MoNi2Si3 in R3m, (11-20) surface, 7.5 Å film by HSE06 hybrid DFT → electronic DOS in a window of about ±0.2 eV centered on the Fermi energy 0.434 states/eV per atom
orthorhombic AlCo₃Mn₂ in Cmmm by DFT (PBEsol) → electronic DOS in a window of about ±0.2 eV centered on the Fermi energy 0.432 states/eV per atom, spin polarisation in the vicinity of the Fermi level 90.08 %, G_VRH 118.6 GPa, Hill Young's modulus EH 301.7 GPa, largest atomic spin magnetic moment 2.625 μ_B, Poisson's ratio (Voigt–Reuss–Hill average) 0.272